Compound & Space group & System & Theory & Remark & Electron capture barrier E$_{b}$ (classical, CCD, initial charge state q = -2) [eV] \\
\hline
4H-SiC & P63mc & Ti on Si's site next to a vacancy of Si, on the hexagonal site of Si and the quasi-cubic site of Si, net spin 2 μB at charge -2 and 1 μB at charge -3 & hybrid DFT (HSE06) & from an extrapolated curve; such barriers missed their lab check, and real ones can be far lower & 0.03 \\